RPBE on r²SCAN geometries gives slip by 1/3[2-1-10] on (01-10) in MoC (P6̄m2) (remark: not checked against measurements) a unstable stacking fault energy (relaxed only along the normal) of 3879 mJ/m².

HSE06 predicts that H at an interstitial site adjacent to H at an interstitial site in monoclinic ZrO₂ (charge -1, spin 1/2, about C1 symmetry, nucleus: O with 4 Zr at 2.15 to 2.28 Å, 2.16 Å from the atom with the most spin) (remark: this charge is never the stable one) has a principal ¹⁷O hyperfine value (smallest in size) of 6.19 MHz, a principal ¹⁷O hyperfine value (middle in size) of 8.48 MHz, a principal ¹⁷O hyperfine value (largest in size) of -11.6 MHz and a core-polarization part of the isotropic ¹⁷O hyperfine coupling of 3.05 MHz.

r²SCAN on HSE06 geometries predicts that C at the O position in B1 MgO (charge 0, spin 1, about D3d symmetry, nucleus: O with 6 Mg at 2.08 to 2.11 Å, 3.03 Å from the atom with the most spin, mean of 6 alike) (remark: in a test radical the isotropic part was over 25% off the all-electron value) has an isotropic ¹⁷O hyperfine coupling a of -0.65 MHz and an axial ¹⁷O hyperfine coupling b (A∥ = a + 2b) of -1.10 MHz.

r2SCAN predicts that Rh at the Hf position in monoclinic HfO₂ (P2₁/c) (charge state -3) (remark: such values missed their lab check) has an initial-state O 1s binding-energy shift from the perfect crystal (one atom 3.1 Å from the defect's centre, the highest in value of 3 sorts there) of -0.60 eV, an initial-state O 1s binding-energy shift from the perfect crystal (one atom 3.2 Å from the defect's centre, the lower in value of 2 sorts there) of -1.34 eV, an initial-state O 1s binding-energy shift from the perfect crystal (one atom 3.2 Å from the defect's centre, the higher in value of 2 sorts there) of -0.51 eV and an initial-state O 1s binding-energy shift from the perfect crystal (one atom 3.6 Å from the defect's centre) of -0.53 eV.

r²SCAN+rVV10//rev-vdW-DF2 predicts that the reaction Mo(PhEt)2* → Mo(cyclo[C(CHCH3)CHCHCHCHCH])(PhEt)* + H* on Mo(110) precovered with 9.1 O per nm² (1.75 nm² cell, PhEt: ethylbenzene) (remark: the same calculation in rev-vdW-DF2 missed its lab check on clean surfaces' barriers; any barrier to entering the layer is left out) has an energy of the transition state relative to the gas-phase reactant of -1.29 eV.

PBEsol ΔSCF on r²SCAN+rVV10 geometries gives a surface W atom (bonded to 10 W, and to C of the adsorbate; level with the adsorbate-free surface's top heavy atom; one of 2 alike) beside the adsorbed product of the step Ru(dmbd)(CO)3 → Ru(dmbd)(CO)2* + CO* (dmbd = 2,3-dimethylbutadiene) on clean (110) surface of tungsten (adsorbate coverage of 0.88 per nm²) (remark: its lab check passed, but had no case like this; the product may have lower forms) a core-level W 4f7/2 binding energy (from the Fermi level, calibrated to one measured line) of 30.99 eV and a core-level W 4f7/2 binding-energy shift (relative to the substrate's own line) of -0.40 eV.

r²SCAN ΔSCF predicts that a Ga atom (with a share of the trapped electrons; neighbours O at 1.84, 1.85 and 2.02 Å; nearest metal Ga at 2.51 Å; 1.67 Å from the defect) at an O vacancy (charge 0; the missing O was bonded to 1 In, 2 Ga and 1 Zn; nearest metals Ga at 1.7 Å, Ga at 1.7 Å, Zn at 1.8 Å, In at 2.7 Å and Ga at 3.2 Å) in non-crystalline In–Ga–Zn oxide with [In]:[Ga]:[Zn] = 1:3:6 (remark: not checked against measurements; a learned potential made the glass) has a core-level Ga 2p binding-energy shift (relative to its element's mean in the defect-free film) of 0.18 eV.

CCSD(T)//ωB97X-D3(BJ) predicts that the silylation channel of the gas-phase Al(CH₃)₃ + SiH₄ reaction leading to Al(SiH₃)(CH₃)₂ + CH₄ (remark: not checked against measurements) has an activation enthalpy at 298 K (from separated reactants, singlet path) of 136.4 kJ/mol.

PBEsol on rescaled r²SCAN geometries gives cleavage through a sheet of Be on Al sites in the (10-10) plane of AlN (P6₃mc) (hexagonal wurtzite, beryllium sheet concentration 1.62 atoms per nm² or 1 for every 4 primitive 2D cells, uncharged cell, split between atomic planes spaced 1.79 Å, each surface exposing both Al and N) (remark: not checked against measurements; may depend on the slab's thickness) a change in the relaxed work of separation per Be atom (its segregation energy from the crystal to the new surface, negative if it embrittles) of -1.97 eV, a relative change in the relaxed work of separation (from the pure crystal's) of -10.8 % and a relaxed work of separation (both faces together) of 4.18 J/m².

harmonic transition-state theory on RPBE//rev-vdW-DF2 gives the conversion of adsorbed ScI₃ and adsorbed AlCl₂ into adsorbed AlCl₂I and adsorbed ScI₂ on Al/Sc-terminated Al₃Sc(111) (remark: the barrier may be too low, as DFT didn't follow the whole path) a log10 of the backward rate constant in s⁻¹ (300 °C, per site at unit coverages) of 13.1.

DD-PBE0 on HSE06 geometries predicts that a vacancy on the Zr sublattice in ordered Hf₀.₅Zr₀.₅O₂ (Pc) (polar orthorhombic phase, Hf and Zr in alternate (001) planes, charge -1, spin 1/2, about C1 symmetry, nucleus: Hf with 7 O at 2.02 to 2.39 Å, 2.39 Å from the atom with the most spin) (remark: the state is in doubt) has a net spin on the atom (in its Voronoi cell) of 0.000 electrons.

HSE06 on r²SCAN geometries predicts that an O atom (bonded to 4 Ga; 2.78 Å from the defect) at an O vacancy (charge 0; the missing O was bonded to 3 Ga; nearest metals Ga at 1.6 Å, Ga at 1.7 Å, Ga at 2.4 Å, Ga at 2.8 Å and Ga at 3.2 Å) in non-crystalline In–Ga–Zn oxide with [In]:[Ga]:[Zn] = 1:4:1 (remark: such values missed their lab check; a learned potential made the glass) has a quadrupole coupling C_Q of ¹⁷O of -2.62 MHz.

rev-vdW-DF2 gives one In atom on substrate-free monolayer 1H-TaS₂ with an isolated O_S point defect in the top S sublayer (relaxed adsorption geometry, approach from above, periodic sheet of 48 atoms) a work function (on the atom's side) of 5.51 eV.

r²SCAN with spin–orbit coupling + Boltzmann transport with a constant mean free path predicts that 6R-CaGe₂ (DFT-r2SCAN optimised crystal structure) (remark: the same calculation in r2SCAN missed its lab check; the mean Hall coefficient's sign depends on the scattering that is assumed) has an ordinary weak-field Hall coefficient at 295 K (negative if electron-like) (field along a) of -58.0 ×10⁻¹⁰ m³/C, an ordinary weak-field Hall coefficient at 295 K (negative if electron-like) (field along c) of -60.7 ×10⁻¹⁰ m³/C and an ordinary weak-field Hall coefficient at 295 K (negative if electron-like) (averaged over directions) of -58.9 ×10⁻¹⁰ m³/C.

ωB97M-V//ωB97X-D3(BJ) gives the gas-phase dissociation GaMe3(CO)⁺ → GaMe2(CO)⁺ + CH3 (remark: not checked against measurements) a dissociation energy at 0 K of 0.51 eV.

r²SCAN + Landauer transport predicts that the C54 TiSi2(001) / 11.9 N atoms per nm² / C54 TiSi2(001) junction (listed from the bottom up, close-packed rows parallel, with a the shortest axis and c the longest) (remark: this method missed its lab check on sharp joins of pure metals; an idealized interface) has a specific resistance of 3.51 fΩ m², a mean electron reflection probability of 65.4 % and a Landauer conductance per area of 0.1864 ×10¹⁵ S/m².

r²SCAN+rVV10 with HSE06 band edges gives Sr at the Mo position in 2H-MoS₂ (remark: a lower state may be missing; such peaks were too low in GaN) an emission peak if radiative (hole capture at charge -2) of 0.88 eV.

CCSD(T)//ωB97X-D3(BJ) predicts that the gas-phase dissociative electron attachment e⁻ + GaMe(SiMe3) → Ga(SiMe3) + CH3⁻ (remark: not checked against measurements) has a thermochemical threshold energy at 0 K of 1.72 eV.

RPBE predicts that C diffusion along the coincidence interface of Rh(111) with β-Si3N4(0001) (lattices matched 25:3 by surface cells, in-plane rotation 30°, Si₃N₄ lattice strained to fit by 2% and 2%) (remark: the same calculation in r2SCAN missed its lab check; an idealized interface) has an activation energy including any defect formation (along [-101]) of 1.55 eV, an activation energy including any defect formation (along [1-21]) of 1.55 eV, an activation energy in the easiest direction minus the bulk's of 0.01 eV and an activation energy in the easiest direction minus the bulk's, plus the segregation energy of -0.86 eV.

RPBE//rev-vdW-DF2 predicts that AlClF₂ adsorbed on the Al/Ni-terminated NiAl(110) surface (remark: the same calculation in rev-vdW-DF2 missed its lab check) has an adsorption energy (negative if bound) of -1.16 eV and a formation energy (against Al(s), HCl(g), HF(g) and H2(g)) of -4.47 eV.

r²SCAN with half a core hole gives an O atom (neighbours Ga at 1.87 Å (which has 4 O), Ga at 1.91 Å (4 O), In at 2.22 Å (6 O), In at 2.46 Å (6 O); 2.22 Å from the defect) at an O vacancy (charge +2; the missing O was bonded to 1 In and 2 Ga; nearest metals Ga at 2.0 Å, In at 2.1 Å, Ga at 2.3 Å, Zn at 2.7 Å and In at 3.4 Å) in amorphous In-Ga-Zn oxide (In:Ga:Zn = 3:1:1) (1 eV broadening, energy scale calibrated to ZnO's measured peak) (remark: not checked against measurements; a learned potential made the glass) a peak cross-section of the O K-edge absorption (1st of 2 peaks) of 1.30 Mb and a peak cross-section of the O K-edge absorption (2nd of 2 peaks) of 1.23 Mb.

ωB97M-V//ωB97X-D3(BJ) gives the formation of CrO(OH)₂Cl₂ from CrO₂Cl₂ and H₂O via gas-phase addition a Eckart tunneling factor at the highest transition state (100 °C) of 3.6, a Eckart tunneling factor at the highest transition state (200 °C) of 2.1, a Eckart tunneling factor at the highest transition state (300 °C) of 1.7 and a Eckart tunneling factor at the highest transition state (400 °C) of 1.4.

r²SCAN on r²SCAN+rVV10 geometries gives an In atom (in CH3In; bonded to C, and to 2 Ni and 2 Si of the surface) of reacted InMe3 (split into CH3In (on Ni and Si) and 2 × CH3 (on Si)) on clean (010) face of orthorhombic NiSi (Pnma, shortest axis b) (adsorbate coverage of 0.89 per nm²) (remark: the thin slab distorts; the surface is metastable, as it has a lower form; other products may be lower) a Bader charge of In (ground state) of 0.71 e, a Bader charge of In (with the core hole, counting its charge) of 0.67 e and an adsorbate's gain of Bader electrons with the core hole (which overstates the charge transfer) of 1.03.

r2SCAN gives interstitial Sb in CoSi2 (Fm-3m) (remark: not checked against measurements; may not be converged with the cell's size) a formation energy relative to that of Sb's most stable site (extreme Co-rich limit, where a native defect costs no energy) of 5.19 eV, a formation energy relative to that of Sb's most stable site (extreme Si-rich limit, where a native defect costs no energy) of 4.72 eV and a formation energy relative to that of Sb's most stable site (chemical potentials midway between their two extremes) of 4.96 eV.